Simulation summary

With RPBE//r2SCAN+rVV10, we obtain for the reaction OH* + H2O2 → OOH* + H2O (surface group's replacement) on hydroxylated α-Al2O3(0001) (15.3 bridging OH nm⁻²) (1.37 nm² cell) (remark: not checked against measurements; the product isn't quite the equation's) a reaction energy (from the separated reactants to the separated products) of 1.52 eV, a reaction energy (from the separated reactants to the adsorbed products, before desorption) of 1.21 eV and a desorption energy of the gaseous product of 0.30 eV. Calculations on the surface reaction TiF4* + SiH3* → TiF3* + SiH3F* on an Si/Ti-terminated (131) slab of the C54 polymorph of TiSi2 (axes a < b < c) with RPBE//rev-vdW-DF2 (remark: this method puts whole depositions too far uphill) yield a reaction energy (each species adsorbed separately) of 0.17 eV. With r2SCAN+rVV10, we obtain for the reaction Zr-O + CH3OH → Zr-OCH3 + H-O of one molecule with one Zr-O bond in amorphous ZrO2 (at one 2.13 Å bond picked as typical, with the attacked Zr bonded to 6 O, and the leaving O to 3 Zr at angles of 110° and 143° to the bond) (remark: this method missed its lab check on reaction energies; a learned potential made the glass; other bonds change too; the search is unsure in glasses with a metal; the molecule splits at another bond first; the attacked bond doesn't fully break) a reaction energy (from the free gas and the empty glass, negative if favourable) of 2.08 eV. With r2SCAN+rVV10, we obtain for the etch step (*Ge)(*GeH)2GeI + I2(g) → (*Ge)(*GeH)GeI2 + *GeHI (I2 breaking the Ge-Ge chain bond) on Ge(110), with one H on each top Ge atom (1.36 nm² cell) (remark: not checked against measurements) a reaction energy (from the separated reactants to the product, at the best site found) of 0.97 eV. With RPBE//rev-vdW-DF2, we obtain for the reaction Hf(NH3)Cp2Cl2* → Hf(NH3)Cp2Cl* + Cl* on Hf/N-terminated HfN(100) (remark: this method puts whole depositions too far uphill) a reaction energy (each species adsorbed separately) of -0.90 eV. Calculations on the elementary step CN* -> C* + N* on the Ir(100) surface with RPBE//rev-vdW-DF2 (remark: not checked against measurements) yield a reaction energy (each species adsorbed separately) of -0.01 eV. With optB88-vdW//rev-vdW-DF2, we obtain for cyclo[C(CH3)(O)CHCCHCH]* + * → cyclo[C(CH3)(O)CHCCCH]* + H* over Rh(100) (remark: not checked against measurements) a reaction energy (each species adsorbed separately) of 0.16 eV. With rev-vdW-DF2//r2SCAN+rVV10, we obtain for the reaction N-H* + MoO2Cl2 → N-MoO2Cl* + HCl (first ligand exchange) on aminated monoclinic HfO2(001), with 3.8 bridging NH2 and 3.8 bridging OH per nm² (1.06 nm² cell) (remark: not checked against measurements) a reaction energy (from the separated reactants to the separated products, at the best site found) of -0.41 eV. With optB88-vdW//rev-vdW-DF2, we obtain for the reaction cyclo[C(CH2CH3)(Si)CHCHCHCH]* → (EtCp)* + Si* on Co/Si-terminated CoSi2(110) (remark: not checked against measurements) a reaction energy (each species adsorbed separately) of -0.02 eV. Calculations on Ta(CH3)2Cl2* → Ta(CH3)Cl2* + CH3* on TaN(10-11) (ε phase, N-term.) with rev-vdW-DF2 (remark: this method puts whole depositions too far uphill) yield a reaction energy (each species adsorbed separately) of -0.59 eV. With r2SCAN+rVV10//rev-vdW-DF2, we obtain for the reaction ZrCl* + H* → Zr* + HCl* on Al-terminated D023-ZrAl3(110) (remark: this method puts whole depositions too far uphill) a reaction energy (each species adsorbed separately) of 2.75 eV. Calculations on the reaction ZrCp2Cl2* → ZrCp2Cl* + Cl* on Si-terminated ZrSi2(021) (axes c < a < b) with r2SCAN+rVV10//rev-vdW-DF2 (remark: this method puts whole depositions too far uphill) yield a reaction energy (each species adsorbed separately) of -0.43 eV. Calculations on the reaction O-H* + InCl3 → O-InCl2* + HCl (first ligand exchange) on hydroxylated ZnO(0001) (wurtzite) with 5.6 μ-OH per nm² (1.08 nm² cell) with rev-vdW-DF2//r2SCAN+rVV10 (remark: not checked against measurements; the polar slab has an unscreened field) yield a reaction energy (from the separated reactants to the separated products) of -0.83 eV, a reaction energy (from the separated reactants to the adsorbed products, before desorption) of -1.27 eV and a desorption energy of the gaseous product of 0.43 eV. With r2SCAN+rVV10, we obtain for the reaction Si-H + HBr → Si-Br + H2 of one molecule with one Si-H bond in Si40C44H60 model of a-SiC:H at 42 at% H (at one 1.49 Å bond picked for a low product, with the attacked Si bonded to 1 H and 3 C, and the leaving H to 1 Si) (remark: this method missed its lab check on reaction energies; the glass is a bond-switching model) a reaction energy (from the free gas and the empty glass, with the by-product removed to the gas, negative if favourable) of -1.07 eV. Calculations on the reaction Al(CH3CH(CH2)CH3)2(CH2CHCH2)* → Al(CH3CH(CH2)CH3)(CH2CHCH2)* + CH3CH(CH2)CH3* on Al-terminated NiAl(100) with rev-vdW-DF2 (remark: this method puts whole depositions too far uphill) yield a reaction energy (each species adsorbed separately) of -0.60 eV. With RPBE//rev-vdW-DF2, we obtain for SiH2Cl2* dissociation into SiHCl2* and H* on Si-terminated Mo3Si(110) with 5.9 preadsorbed I atoms per nm² (1.35 nm² cell) (remark: not checked against measurements; an adsorbed state may be short-lived) a reaction energy (each species adsorbed separately) of 2.00 eV. With r2SCAN+rVV10, we obtain for the etch step (*O)SiF3 + F2(g) → *OF + SiF4(g) (F2 breaking the last Si-O back bond; once the site has reacted with 1 HF) on geminal-silanol-terminated α-quartz SiO2(0001) (9.7 OH nm⁻²) (1.44 nm² cell) (remark: not checked against measurements) a reaction energy (from the separated reactants to the separated products) of -0.89 eV. Calculations on the reaction Al(dmap)Cl* → Al(dmap)* + Cl* on Al/Cu-terminated θ-CuAl2(101) (dmap: 1-dimethylamino-2-propoxide) with optB88-vdW//rev-vdW-DF2 (remark: this method puts whole depositions too far uphill) yield a reaction energy (each species adsorbed separately) of 0.34 eV. Calculations on the reaction SiN(CH3)2* + H* → HN(CH3)2* + Si* on Sc/Si-terminated ScSi(010) (axes c < a < b) with RPBE//rev-vdW-DF2 (remark: not checked against measurements) yield a reaction energy (each species adsorbed separately) of -0.31 eV. Calculations on the reaction Al(N(CH3)2)I* → Al(N(CH3)2)* + I* on Al/Cu-terminated η2-CuAl(001) (axes b < c < a) with r2SCAN+rVV10//rev-vdW-DF2 (remark: this method puts whole depositions too far uphill) yield a reaction energy (each species adsorbed separately) of 0.18 eV. Calculations on the formation of Ru(CH3CH(CH2)CH3)Cl(CO)3* and Al(CH3CH(CH2)CH3)2Cl* from RuCl(CO)3* and Al(CH3CH(CH2)CH3)3Cl* on the Al/Ru-terminated RuAl(110) slab with r2SCAN+rVV10//rev-vdW-DF2 (remark: this method puts whole depositions too far uphill; a ligand is bound by another atom than usual; the slab's lower magnetic state isn't used) yield a reaction energy (each species adsorbed separately) of -1.21 eV. With rev-vdW-DF2//r2SCAN+rVV10, we obtain for the reaction O-H* + O-Ta(NtBu)(NEt2)2* → (O)2Ta(NtBu)(NEt2)* + HNEt2 (later ligand exchange; following O-H* + Ta(NtBu)(NEt2)3 → O-Ta(NtBu)(NEt2)2* + HNEt2; the grafted Ta is bonded to one O and one OH of the surface) on La2O3 (0001) (hexagonal, hydroxylated, 10.0 OH/nm²) (1.20 nm² cell) (remark: not checked against measurements) a reaction energy (to the separated products, at the best site found) of 0.16 eV. Calculations on the reaction CH3* + H* → CH4(g) (recombinative desorption) at two bonded surface atoms (Al-CH3 and As-H) on GaAs (110) surface, otherwise clean (1.35 nm² cell) with ωB97M-V//r2SCAN+rVV10 (remark: not checked against measurements) yield a reaction energy (to the separated products) of 0.19 eV, a reaction energy (to the adsorbed products, before desorption) of -0.06 eV and a desorption energy of the gaseous product of 0.25 eV. Calculations on the decomposition of surface-bound BH3 to surface-bound BH2 and H on Mo(321) with 7.2 coadsorbed Br atoms per nm² (1.11 nm² cell) with optB88-vdW//rev-vdW-DF2 (remark: not checked against measurements) yield a reaction energy (each species adsorbed separately) of -0.47 eV. Calculations on the reaction Nb-O + HF → Nb-F + H-O of one molecule with one Nb-O bond in a-Nb2O5 (at one 1.9 Å bond picked as typical, with the attacked Nb bonded to 6 O, and the leaving O to 3 Nb at angles of 106° and 131° to the bond) with r2SCAN on r2SCAN+rVV10 geometries (remark: the same calculation in r2SCAN+rVV10 missed its lab check on reaction energies; a learned potential made the glass; the search is unsure in glasses with a metal; the attacked bond doesn't fully break) yield a reaction energy (from the free gas and the empty glass, negative if favourable) of 0.11 eV. With rev-vdW-DF2 on r2SCAN+rVV10 geometries, we obtain for the reaction Hf-O + NH3 → Hf-NH2 + H-O of one molecule with one Hf-O bond in amorphous La2Hf2O7 (at one 1.99 Å bond picked for a low product, with the attacked Hf bonded to 5 O, and the leaving O to 2 Hf and 2 La at angles of 95°, 124° and 127° to the bond) (remark: the same calculation in r2SCAN+rVV10 missed its lab check on reaction energies; a learned potential made the glass; other bonds change too; the search is unsure in glasses with a metal; the attacked bond doesn't fully break) a reaction energy (from the free gas and the empty glass, negative if favourable) of 0.23 eV. With r2SCAN+rVV10//rev-vdW-DF2, we obtain for the reaction SiH2Cl2* → SiH2Cl* + Cl* on Si-terminated TaSi2(10-12) precovered with 11.8 Si per nm² (1.53 nm² cell) (remark: not checked against measurements) a reaction energy (each species adsorbed separately) of -1.23 eV. With r2SCAN+rVV10, we obtain for the etch step (*Si)2CH2 → the surface without it + CH2(g) (CH2 leaving; once the site has reacted with 1 H2) on 4H-SiC(000-1) with one H on each top C atom (0.98 nm² cell) (remark: this method missed its lab check on desorption; on the hexagonally stacked one of this polytype's two terraces) a reaction energy (to the separated products) of 4.53 eV. With RPBE//rev-vdW-DF2, we obtain for the reaction Co(tmeda)Cl2* + B* → Co(tmeda)Cl* + BCl* on Co(0001) (tmeda: tetramethylethylenediamine) (remark: this method puts whole depositions too far uphill; a bond is so stretched that an adsorbate may be little more than its pieces; a pose with a barely broken bond is lower) a reaction energy (each species adsorbed separately) of -0.61 eV. With optB88-vdW//rev-vdW-DF2, we obtain for C2H5(ads) → C2H4(ads) + H(ads) on Si-terminated Mo5Si3(110) (remark: not checked against measurements) a reaction energy (each species adsorbed separately) of -0.32 eV. With r2SCAN+rVV10, we obtain for the etch step (*O)SiF3 + HF(g) + HF(g) → *OH + HF(g) + SiF4(g) (HF breaking the last Si-O back bond, with a second HF as the proton's relay; once the site has reacted with 2 HF; the site also has a dative bond to *NH2) on a-Si2N2O (1.7 NH2 nm⁻², 3.4 OH nm⁻², 3.4 NH nm⁻²) (at the Si that starts bonded to F at 1.64, F at 1.64, F at 1.67, N at 1.75 and O at 1.77 Å, whose 1.77 Å bond breaks, 1.18 nm² cell) (remark: not checked against measurements; its edge-sharing tetrahedra may be unusually reactive; one patch of a glass that a learned potential made; one site of one small amorphous model; the reference surface relaxed to a lower form; the surface is metastable, as it has a lower form) a reaction energy (from the separated reactants to the separated products) of -0.30 eV. With HSE06-D3(BJ)//r2SCAN+rVV10 with a CCSD(T) cluster correction, we obtain for the reaction PH2* → PH* + H* (decomposition of an adsorbed fragment; the group's H moves to a surface C atom that is two bonds from its site) at two neighbouring top atoms (C-PH2 and bare C) on otherwise hydrogen-terminated diamond (111) (0.88 nm² cell) (remark: not checked against measurements) a reaction energy of -0.94 eV.